AuMg5Pd6 (Immm) / r²SCAN / unscreened free-carrier plasma energy ħω_p 5.78 eV / minimum unscreened plasma energy over polarizations 5.05 eV / localized surface plasmon resonance quality factor −ε1/ε2 at 633 nm 0.68 / total solar absorptance of an opaque surface 31 % / T_vis of a 10 nm film 34 % / bandwidth of hyperbolic dispersion 0.00 eV
B2IrNb2 (P4/mbm) / r²SCAN / unscreened free-carrier plasma energy ħω_p 3.60 eV / total solar absorptance of an opaque surface 46 % / T_vis of a 10 nm film 20 % / bandwidth of hyperbolic dispersion 0.00 eV / mean imaginary part of the interband dielectric function from 800 to 2500 nm 32
PtSr2Zn3 (Fmmm) / r²SCAN / unscreened free-carrier plasma energy ħω_p 4.72 eV / minimum unscreened plasma energy over polarizations 3.37 eV / energy of the lowest-lying plasmon 6.83 eV / localized surface plasmon resonance quality factor −ε1/ε2 at 633 nm 1.2 / total solar absorptance of an opaque surface 32 % / T_vis of a 10 nm film 48 %
Ba2NiSn6 (P-3m1) / r²SCAN / unscreened free-carrier plasma energy ħω_p 3.38 eV / minimum unscreened plasma energy over polarizations 3.28 eV / energy of the lowest-lying plasmon 11.58 eV / total solar absorptance of an opaque surface 43 % / T_vis of a 10 nm film 24 % / bandwidth of hyperbolic dispersion 0.00 eV
Cu3In2Pt3 (Pmmm) / r²SCAN / unscreened free-carrier plasma energy ħω_p 5.31 eV / minimum unscreened plasma energy over polarizations 4.31 eV / localized surface plasmon resonance quality factor −ε1/ε2 at 633 nm 0.48 / total solar absorptance of an opaque surface 34 % / T_vis of a 10 nm film 28 % / bandwidth of hyperbolic dispersion 0.00 eV
CoIr (I4_1/amd) / r²SCAN / unscreened free-carrier plasma energy ħω_p 5.68 eV / minimum unscreened plasma energy over polarizations 5.34 eV / localized surface plasmon resonance quality factor −ε1/ε2 at 633 nm 0.04 / total solar absorptance of an opaque surface 30 % / T_vis of a 10 nm film 9 % / bandwidth of hyperbolic dispersion 0.00 eV
BiPd12Y3 (P4/mmm) / r²SCAN / unscreened free-carrier plasma energy ħω_p 3.14 eV / minimum unscreened plasma energy over polarizations 2.72 eV / energy of the lowest-lying plasmon 9.43 eV / total solar absorptance of an opaque surface 47 % / T_vis of a 10 nm film 20 % / bandwidth of hyperbolic dispersion 0.00 eV
LaIr6Si4 (P-6m2) / r²SCAN / unscreened free-carrier plasma energy ħω_p 2.70 eV / minimum unscreened plasma energy over polarizations 2.39 eV / total solar absorptance of an opaque surface 50 % / T_vis of a 10 nm film 21 % / bandwidth of hyperbolic dispersion 0.00 eV / mean imaginary part of the interband dielectric function from 800 to 2500 nm 25